crystal  space group  case  method  total spin magnetic moment of the cell [Bohr magnetons]  max. atomic spin moment ms [Bohr magnetons]
Ag2CrGaF8  Cmmm, No. 65  neutral vacant fluorine site (next to 1 Ga), 24-atom supercell  r2SCAN+rVV10  7  2.529
Ge2Bi2Te5  R3m, No. 160  aluminum-on-germanium substitution (site 2 of 2), sublattice concentration 1/8  r2SCAN+rVV10  0.998  0.165
Sc6WO12  R-3, No. 148  sodium-on-scandium substitution, 8.33% Na substitution  PBEsol  2  0.373
HgMnO3  R-3, No. 148  neutral antisite manganese on the mercury sublattice, 30-atom supercell  LDA+U  5  4.634